First-principles data

| formula | system | functional | remark | result |
|---|---|---|---|---|
| hydrogenated amorphous silicon carbide (SiC:H) with 42% H (modelled as Si40C44H60) | reaction Si-Si + HBr → Si-Br + H-Si of one molecule with one Si-Si bond, at one 2.39 Å bond picked for a low transition state, for a low product and as typical, with the attacked Si bonded to 2 C and 2 Si, and the leaving Si to 1 H, 2 C and 1 Si at angles of 98°, 116° and 116° to the bond | rev-vdW-DF2 on r2SCAN+rVV10 geometries | barely checked against measurements; the glass is a bond-switching model; probably about 0.2 eV too low, to judge by coupled cluster on molecules | transition state energy E_TS (referenced to the free gas and pristine glass) 1.24 eV; E_TS − E(lowest state of the molecule beside the bond) 0.71 eV |
| Si52N56H16 supercell representing Si-rich amorphous SiN:H with 13 at% H | reaction Si-N + HCl → Si-Cl + H-N of one molecule with one Si-N bond, attack on Si bonded to 4 N, cleaving one typical 1.71 Å bond to N that links 3 Si, at 105° and 117° to that bond | r2SCAN+rVV10 | barely checked against measurements; the glass is a bond-switching model; probably about 0.2 eV too low, to judge by coupled cluster on molecules; the attacked bond doesn't fully break | transition state energy E_TS (referenced to the free gas and pristine glass) 2.25 eV; E_TS − E(lowest state of the molecule beside the bond) 2.33 eV |
| amorphous-phase Y2O3 | reaction Y-O + NH3 → Y-NH2 + H-O of one molecule with one Y-O bond, one Y–O bond (2.12 Å, chosen for a low saddle-point energy), Y under attack 5-fold coordinated by O, leaving O 4-fold by Y at 96°, 98° and 160° to the bond | PBE0-D3(BJ) on r2SCAN+rVV10 geometries | barely checked against measurements; a learned potential made the glass; other bonds change too; probably about 0.2 eV too low, to judge by coupled cluster on molecules; the search is unsure in glasses with a metal; the attacked bond doesn't fully break | transition state energy E_TS (referenced to the free gas and pristine glass) -0.14 eV |
| amorphous-phase GeSe | reaction Ge-Se + CH3OH → Ge-OCH3 + H-Se of one molecule with one Ge-Se bond, for one 2.36 Å Ge–Se bond chosen for its low-energy transition state, attacked Ge coordinated by 4 Se, leaving Se by 2 Ge, Ge–Se–Ge angle 97° | PBE0-D3(BJ) on r2SCAN+rVV10 geometries | barely checked against measurements; a learned potential made the glass; probably about 0.2 eV too low, to judge by coupled cluster on molecules; a higher saddle may lie on the way | transition state energy E_TS (referenced to the free gas and pristine glass) 0.54 eV; E_TS − E(lowest state of the molecule beside the bond) 1.32 eV |
| amorphous-phase InGaZnO4 | reaction Ga-O + H2O → Ga-OH + H-O of one molecule with one Ga-O bond, scission of one typical 1.84 Å bond, first shell of attacked Ga: 4 O, of departing O: 2 Ga + 1 Zn, O-centered angles involving this bond 118° and 122° | PBE0-D3(BJ) on r2SCAN+rVV10 geometries | barely checked against measurements; a learned potential made the glass; other bonds change too; probably about 0.2 eV too low, to judge by coupled cluster on molecules; the search is unsure in glasses with a metal; the attacked bond doesn't fully break; includes a lasting rearrangement of the glass | transition state energy E_TS (referenced to the free gas and pristine glass) 1.60 eV |
| amorphous ZrSiO4 | reaction Si-O + H2 → Si-H + H-O of one molecule with one Si-O bond, at one 1.65 Å bond picked as typical, with the attacked Si bonded to 4 O, and the leaving O to 1 Si and 2 Zr at angles of 98° and 139° to the bond | rev-vdW-DF2 on r2SCAN+rVV10 geometries | barely checked against measurements; a learned potential made the glass; probably about 0.2 eV too low, to judge by coupled cluster on molecules; the search is unsure in glasses with a metal; the attacked bond doesn't fully break | transition state energy E_TS (referenced to the free gas and pristine glass) 2.42 eV |
| amorphous-phase SrTiO3 | reaction Ti-O + NH3 → Ti-NH2 + H-O of one molecule with one Ti-O bond, at one 1.98 Å bond picked for a low transition state and for a low product, with the attacked Ti bonded to 5 O, and the leaving O to 3 Ti and 1 Sr at angles of 96°, 107° and 156° to the bond | r2SCAN+rVV10 | barely checked against measurements; a learned potential made the glass; other bonds change too; probably about 0.2 eV too low, to judge by coupled cluster on molecules; the search is unsure in glasses with a metal; the attacked bond doesn't fully break | transition state energy E_TS (referenced to the free gas and pristine glass) 0.12 eV; E_TS − E(lowest state of the molecule beside the bond) 0.17 eV |
| amorphous-phase HfAl2O5 | reaction Hf-O + H2 → Hf-H + H-O of one molecule with one Hf-O bond, one typical site with d(Hf–O) = 2.11 Å, CN(attacked Hf) = 7 O, CN(leaving O) = 2 Al + 1 Hf, angles at O = 100° and 101° to this bond | PBE0-D3(BJ) on r2SCAN+rVV10 geometries | barely checked against measurements; a learned potential made the glass; other bonds change too; probably about 0.2 eV too low, to judge by coupled cluster on molecules; the search is unsure in glasses with a metal; the attacked bond doesn't fully break | transition state energy E_TS (referenced to the free gas and pristine glass) 2.45 eV; E_TS − E(lowest state of the molecule beside the bond) 1.58 eV |
| a-SiOC (9 at.% C, H-free, Si42C10O64 supercell) | reaction Si-C + HCl → Si-Cl + H-C of one molecule with one Si-C bond, r(Si–C) = 1.88 Å, one bond chosen for a low product energy, attacked SiO_3C_1, leaving CSi_4, angles to the bond 108°, 110°, 128° | r2SCAN+rVV10 | barely checked against measurements; the glass is a bond-switching model; other bonds change too; probably about 0.2 eV too low, to judge by coupled cluster on molecules; the highest of 2 saddles | transition state energy E_TS (referenced to the free gas and pristine glass) 2.84 eV; E_TS − E(lowest state of the molecule beside the bond) 3.26 eV |
| hydrogenated a-SiCN containing 21 atom % H (Si46N32C26H28 supercell) | reaction Si-H + HBr → Si-Br + H2 of one molecule with one Si-H bond, site: 1.49 Å Si–H bond selected for low product energy, Si coordinated by 1 H, 2 N and 1 C, leaving H by 1 Si | r2SCAN+rVV10 | barely checked against measurements; the glass is a bond-switching model; this glass's gap and easiest reactions may be those of defects; probably about 0.2 eV too low, to judge by coupled cluster on molecules | transition state energy E_TS (referenced to the free gas and pristine glass) 1.06 eV; E_TS − E(lowest state of the molecule beside the bond) 1.16 eV |
| amorphous SiO2 with 4.1 OH per nm² | etch step (*O)3SiF + HCl(g) + NH3(g) → (*O)2SiClF + *OH + NH3(g) (HCl breaking the Si-O back bond, with NH3 as the proton's relay), at the Si that starts bonded to F at 1.58, O at 1.60, O at 1.61 and O at 1.63 Å, whose 1.63 Å bond breaks, 1.45 nm² cell | r2SCAN+rVV10 | this method missed its lab check on barriers; a higher saddle may lie on the way; one patch of a glass that a learned potential made; one site of one small amorphous model; the reference surface relaxed to a lower form; the saddle covers only a later part of the step; the surface is metastable, as it has a lower form | transition-state energy relative to the separated reactants -0.21 eV |
| hydroxylated α-Al2O3(1-102), with 4.1 terminal OH and 4.1 bridging OH per nm² | reaction O-H* + HfCl4 → O-HfCl3* + HCl (first ligand exchange), 1.22 nm² cell | RPBE//r2SCAN+rVV10 | r2SCAN+rVV10 missed its lab check on barriers | transition-state energy relative to the separated reactants 0.28 eV |
| amorphous-phase Al3O3N | reaction Al-O + HCl → Al-Cl + H-O of one molecule with one Al-O bond, one representative bond, length 1.76 Å, reacting Al center with 2 O and 2 N neighbors, departing O with 3 Al at 93° and 137° relative to the bond | r2SCAN+rVV10 | barely checked against measurements; a learned potential made the glass; other bonds change too; probably about 0.2 eV too low, to judge by coupled cluster on molecules; the search is unsure in glasses with a metal; the attacked bond doesn't fully break | transition state energy E_TS (referenced to the free gas and pristine glass) 3.64 eV; E_TS − E(lowest state of the molecule beside the bond) 0.09 eV |
| amorphous-phase WO3 | reaction W-O + H2S → W-SH + H-O of one molecule with one W-O bond, averaged over 3 representative bonds | PBE0-D3(BJ) on r2SCAN+rVV10 geometries | barely checked against measurements; a learned potential made the glass; its cells are open ones, with large voids; probably about 0.2 eV too low, to judge by coupled cluster on molecules; the search is unsure in glasses with a metal; at some sites the attacked bond doesn't fully break; at some sites a higher saddle may lie on the way | transition state energy E_TS (referenced to the free gas and pristine glass) 0.59 eV |
| clean Ti(0001) | reaction CoCp(CO)2 → Co(C5H5)(CO)* + CO* (dissociative adsorption), 1.19 nm² surface cell | RPBE//r2SCAN+rVV10 | r2SCAN+rVV10 missed its lab check on barriers; its electronic state is in doubt; r2SCAN+rVV10's magnetism here may be an artefact | transition-state energy relative to the separated reactants -4.31 eV; reverse reaction barrier 0.03 eV |
| amorphous-phase La2Si2O7 | reaction La-O + H2S → La-SH + H-O of one molecule with one La-O bond, one typical site with d(La–O) = 2.43 Å, CN(attacked La) = 6 O, CN(leaving O) = 1 Si + 2 La, angles at O = 116° and 136° to this bond | r2SCAN+rVV10 | barely checked against measurements; a learned potential made the glass; other bonds change too; probably about 0.2 eV too low, to judge by coupled cluster on molecules; the search is unsure in glasses with a metal; the attacked bond doesn't fully break; a higher saddle may lie on the way | transition state energy E_TS (referenced to the free gas and pristine glass) 1.37 eV; E_TS − E(lowest state of the molecule beside the bond) 0.64 eV |
| Si(100)-(2×1), with one H on each dimer atom | reaction Si-H* + Mn(EtCp)2 → Si-Mn(EtCp)* + EtCpH (ligand exchange on a hydrogen-ended surface), 1.18 nm² cell | RPBE//r2SCAN+rVV10 | not checked against measurements; a higher saddle may lie on the way; a spin crossing wasn't calculated; its electronic state is in doubt; the gas's spin state is unsure; the path was followed in a higher electronic state; the saddle covers only a later part of the step | transition-state energy relative to the separated reactants 1.55 eV |
| fluorinated m-HfO2(-111), F areal density 18.3 × 10¹⁴ cm⁻² | ligand transfer F* + AlCl(CH3)2 → CH3* + AlFCl(CH3), which hands CH3 to a top Hf atom (originally bonded to 5 F and 3 O; already with 1 CH3 in place of as many F), 1.31 nm² surface cell | ωB97M-V//r2SCAN+rVV10 | r2SCAN+rVV10 missed its lab check on barriers; a higher saddle may lie on the way; a lower path may exist; a surface atom is also pulled from its site; the barrier may be largely the molecule's release from another site; the starting surface has a lower form; the surface is metastable, as it has a lower form | transition-state energy relative to the separated reactants -0.01 eV |
| porous organosilica glass (SiCOH) with Me/Si = 2/3 (simulation cell: Si27C18O45H54) | reaction Si-O + H2S → Si-SH + H-O of one molecule with one Si-O bond, for one 1.63 Å Si–O bond selected for low transition-state energy, attacked Si coordinated by 3 O and 1 C, leaving O by 2 Si, Si–O–Si angle 144° | r2SCAN+rVV10 | barely checked against measurements; the glass is a bond-switching model; probably about 0.2 eV too low, to judge by coupled cluster on molecules | transition state energy E_TS (referenced to the free gas and pristine glass) 1.45 eV; E_TS − E(lowest state of the molecule beside the bond) 1.70 eV |
| amorphous-phase CaMgSi2O6 | reaction Si-O + HF → Si-F + H-O of one molecule with one Si-O bond, one reaction site chosen for a low transition state: 1.6 Å bond, attacked Si 4-fold coordinated by O, leaving O linked to 1 Si and 2 Ca, making angles of 94° and 134° with the bond | PBE0-D3(BJ) on r2SCAN+rVV10 geometries | barely checked against measurements; a learned potential made the glass; other bonds change too; probably about 0.2 eV too low, to judge by coupled cluster on molecules; the search is unsure in glasses with a metal; the attacked bond doesn't fully break | transition state energy E_TS (referenced to the free gas and pristine glass) -0.23 eV |
| amorphous-phase Ta3N5 | reaction Ta-N + H2 → Ta-H + H-N of one molecule with one Ta-N bond, one Ta–N bond (2.2 Å, chosen for a low saddle-point energy), Ta under attack 6-fold coordinated by N, leaving N 4-fold by Ta at 96°, 98° and 160° to the bond | rev-vdW-DF2 on r2SCAN+rVV10 geometries | barely checked against measurements; a learned potential made the glass; probably about 0.2 eV too low, to judge by coupled cluster on molecules; the search is unsure in glasses with a metal; the attacked bond doesn't fully break | transition state energy E_TS (referenced to the free gas and pristine glass) 0.91 eV; E_TS − E(lowest state of the molecule beside the bond) 0.34 eV |
| amorphous-phase MgSiO3 | reaction Mg-O + H2 → Mg-H + H-O of one molecule with one Mg-O bond, site: one bond selected for low TS energy, length: 2.01 Å, attacked Mg neighbours: 4 O, leaving O neighbours: 1 Si + 3 Mg, angles to the bond at O: 88°, 91°, 122° | PBE0-D3(BJ) on r2SCAN+rVV10 geometries | barely checked against measurements; a learned potential made the glass; other bonds change too; probably about 0.2 eV too low, to judge by coupled cluster on molecules; the search is unsure in glasses with a metal; includes a lasting rearrangement of the glass; a higher saddle may lie on the way | transition state energy E_TS (referenced to the free gas and pristine glass) 1.06 eV |
| amorphous-phase Y2Si2O7 | reaction Y-O + NH3 → Y-NH2 + H-O of one molecule with one Y-O bond, one 2.26 Å Y–O bond picked for a low transition state and a low product, attacked Y bonded to 8 O, leaving O bonded to 1 Si and 2 Y at 98° and 141° to the bond | r2SCAN on r2SCAN+rVV10 geometries | barely checked against measurements; a learned potential made the glass; other bonds change too; probably about 0.2 eV too low, to judge by coupled cluster on molecules; the search is unsure in glasses with a metal; the attacked bond doesn't fully break | transition state energy E_TS (referenced to the free gas and pristine glass) 0.21 eV; E_TS − E(lowest state of the molecule beside the bond) 0.71 eV |
| amorphous-phase Hf2Si2O5N2 | reaction Hf-O + H2 → Hf-H + H-O of one molecule with one Hf-O bond, for one typical 2.33 Å bond joining the target Hf (neighbors: 5 O, 2 N) to the leaving O (neighbors: 1 Si, 2 Hf, angles to this bond 87° and 108°) | PBE0-D3(BJ) on r2SCAN+rVV10 geometries | barely checked against measurements; a learned potential made the glass; probably about 0.2 eV too low, to judge by coupled cluster on molecules; the search is unsure in glasses with a metal; the attacked bond doesn't fully break | transition state energy E_TS (referenced to the free gas and pristine glass) 1.60 eV |